Q: What does r²SCAN give for PtAsS in Pca21?
A: The Pt 5d orbital occupancy per atom is 8.7, the E_F-referenced center of mass of the occupied Pt 5d partial DOS is -4.35 eV, the As 4s orbital occupancy per atom is 1.7, the E_F-referenced center of mass of the occupied As 4s partial DOS is -11.82 eV, the As 4p orbital occupancy per atom is 3.2 and the E_F-referenced center of mass of the occupied As 4p partial DOS is -5.04 eV.

Q: What does r2SCAN+rVV10 give for K2PbPuS4 in P2/m?
A: The Pu 5f orbital occupancy per atom is 5.0, the VBM-referenced center of mass of the occupied Pu 5f partial DOS is -1.49 eV, the S 3p orbital occupancy per atom is 4.7 and the VBM-referenced center of mass of the occupied S 3p partial DOS is -2.10 eV.

Q: What does r2SCAN+rVV10 give for La6PdCl11 in C2/m?
A: The Cl 3p orbital occupancy per atom is 5.4 and the VBM-referenced center of mass of the occupied Cl 3p partial DOS is -6.17 eV.

Task: estimate the r²SCAN result for La4RhSn2 in P21/m.
Answer: Sn 5s orbital occupancy per atom 1.4, E_F-referenced center of mass of the occupied Sn 5s partial DOS -7.02 eV, Sn 5p orbital occupancy per atom 3.0 and E_F-referenced center of mass of the occupied Sn 5p partial DOS -1.59 eV